Computed values

[HSE12] NiCu2Sn4 in C2/m, No. 12, (001) surface plane, 15.4 Å slab: calculated band gap = 0.0 eV
[LAK] MgZnGeO4 in Cm, No. 8 (remark: doubtful: it includes the strain energy of another functional's geometry): enthalpy of formation = -2.0 eV per atom
[MACE-MPA-0 (machine-learned potential)] ordered Ta0.75Nb0.25P in Pmm2, No. 25, neutral P vacancy (VP) (site 2 of 4), 32-atom cell, μi = μi(pure element): formation enthalpy = 3.3 eV
[rMS-RPBEl] RhIn2 in Fm-3m, No. 225, (111) surface plane, 3.6 Å slab: surface energy γ = 0.8 J/m2
[HSE06] Ba2SrMnS4O2 in I4/mmm, No. 139: calculated band gap = 0.0 eV
[BEEF-vdW] Sr2Au3Ga in Pmm2: DOS near EF (about ±0.4 eV) = 0.521 states/eV per atom
[HSE06] ordered Ga0.875Al0.125As in P3m1, No. 156: calculated largest energy gap near the Fermi level = 1.516 eV, calculated gap between the highest occupied and lowest unoccupied levels = 1.516 eV
[BEEF-vdW] gallium antimonide (GaSb) in P4_2/mnm, No. 136, neutral antisite Ga on the Sb sublattice (GaSb), 32-atom cell, Ga-rich growth conditions (remark: doubtful): formation enthalpy = 0.7 eV
[PBEsol] tin monosulfide (SnS), 2D sheet: E_vac − E_CBM = 3.2 eV
[HSE06] MgZr, thin (001)-oriented layer, parent-cubic {100} orientation, with a thickness of about 10 Å: calculated band gap = 0.0 eV
[vdW-DF3-opt2] HfPd4Au4 in I4/mmm, No. 139: DOS near EF (about ±0.2 eV) = 0.231 states/eV per atom
[PBEsol] Sc2AlN3 in P2_1/m, No. 11, (100) surface plane, 10.6 Å slab: surface energy γ = 3.6 J/m2
[r2SCAN] Zr2PdAl3 in P6_3/mmc, No. 194, (10-10) surface plane, 9.2 Å slab: surface energy γ = 1.8 J/m2
[vdW-DF-cx] Zr3Co2PdAl3 in P-62m, No. 189, (10-10) surface plane, 18.0 Å slab: E_vac − EF = 3.3 eV
[PET-OMat-S (machine-learned potential)] Co3Cu2Al8 in Cmmm, Rh substituting for Co (8-fold site), 1 in 6: ΔE_sub = -1.0 eV
[TM] MgYPt2 in P4/mmm, No. 123, (110) surface plane, 4.9 Å slab: DOS near EF (about ±0.2 eV) = 0.431 states/eV per atom
[HSE06] cesium dibromoiodide (CsIBr2) in R-3m, No. 166: length of lattice vector a = 6.706 Å, cell parameter along the c axis = 13.12 Å, density ρ = 4.090 g/cc, nearest-neighbor distance averaged over all atoms = 2.989 Å, minimum interatomic distance = 2.696 Å [experiment: CsIBr2 (orthorhombic, Pnma): density = 4.2 g/cm³]
[r2SCAN] Pu in Fddd, (010) surface, 6.9 Å film: calculated band gap = 0.0 eV [experiment: bulk Pu (γ, orthorhombic, Fddd): band gap = 0 eV (metallic, no gap)]
[HSE06] W3MoSe4Te4 in P-6m2, neutral Mo-on-W antisite (next to 3 Se and 3 Te), 48-atom cell: calculated largest energy gap near the Fermi level = 0.862 eV, calculated gap between the highest occupied and lowest unoccupied levels = 0.862 eV
[PET-OMat-S (machine-learned potential)] ordered SrBa0.5Ca1.5NSb in Fmmm, No. 69: enthalpy of formation = -1.0 eV per atom
[PBEsol] Ca2Rh in Fm-3m, (111) surface, 11.8 Å film: DOS near EF (about ±0.2 eV) = 0.863 states/eV per atom
[r2SCAN+rVV10] La3Ni2Si3 in Cmcm, No. 63: enthalpy of formation = -0.7 eV per atom
[SG4] Be6NiZn in R-3m, No. 166, (11-20) surface plane, 3.7 Å slab (remark: doubtful: it includes the strain energy of another functional's geometry): surface energy γ = 1.9 J/m2
[PBEsol] ordered NbAs0.125P0.875 in Amm2, No. 38, S incorporated on the P sublattice (SP) (site 4 of 5), 1 in every 14 substituted: ΔE_sub = -0.3 eV
[LDA] AgInSTe in Cc, (010) surface, 13.0 Å film: valence band maximum below the vacuum level = 5.7 eV
[r2SCAN] Pt4NiCu5, (100) film, about 13 Å thick (on the ordered crystal's own axes), with Ag for the outermost Cu: total magnetic moment per atom = 0.2 μB per atom
[PBEsol] NiBi2PtO6 in R3: maximum atom-resolved spin moment = 1.433 μ_B
[r2SCAN+D3(BJ)] ordered ZrW0.5Mo0.5S4 in Pm, No. 6: length of lattice vector a = 5.897 Å, lattice constant b = 3.329 Å, cell parameter along the c axis = 12.29 Å
[PBEsol] Ba2Ag3HgGa6 in P-6m2, No. 187: enthalpy of formation = -0.3 eV per atom
[optB88-vdW] ZrTaSe2Te2 in P-3m1, No. 164, Nb incorporated on the Ta sublattice (NbTa), with 14.3% niobium (remark: doubtful: the cells may differ in a second way, such as a distortion that only some of them made, so their differences needn't come from the stated change): DOS near EF (about ±0.4 eV) = 0.416 states/eV per atom
[PBEsol] RuNiGeSi in P2_1, No. 4: enthalpy of formation = -0.5 eV per atom
[r2SCAN] Zr2Nb2CN in P4mm: length of lattice vector a = 3.151 Å, cell parameter along the c axis = 9.159 Å